Calculated properties

We ran r2SCAN+rVV10 on Sc₃LaTe₆ in No. 11 and found that its energy above the ground-state hull is 32 meV atom⁻¹, its cohesive energy (E_coh) is 4.72 eV/atom, its theoretical density is 5.76 g/cm3 and its ΔHf (incl. SOC) is -1.517 eV/atom.
When Ga₄Pd₃Sr₂Ge in No. 115 is calculated with r2SCAN, the volume-specific absorption cross-section σ_abs/V of a small sphere in H₂O (400–700 nm) is 26 μm²/μm³ and the volume-specific absorption cross-section σ_abs/V of a small sphere in H₂O (700–1350 nm) is 4.5 μm²/μm³.
When brannerite-type V₂MnO₆ in No. 12 is calculated with r2SCAN+U, the me* (DOS) is 3.9 m0, the effective conduction band density of states (300 K) is 2e+20 cm^-3, the energy separation to the next conduction band of the same spin is 0.10 eV, the energy offset to the CBM of the other spin channel is 0.19 eV, the hole mass is 1.5 m0 and the density of states effective mass of holes is 1.4 m0.
When InZn₁₀Ca in No. 47 is calculated with r2SCAN, the width of the energy range where the principal components of Re ε differ in sign is 0.00 eV and the mean ε2 over 800–2500 nm (interband only, no Drude term) is 64.